Computed values

Cu (Fm-3m, no. 225), cleavage fracture along a (111) sheet of H_i defects, 9.04 H per nm² or 1 per 2 primitive cells of the plane, neutral cell, cut between atomic planes 2.06 Å apart | PBEsol on rescaled r2SCAN geometries (remark: not checked against measurements) | relaxed W_sep (total for the two surfaces): 2.32 J/m²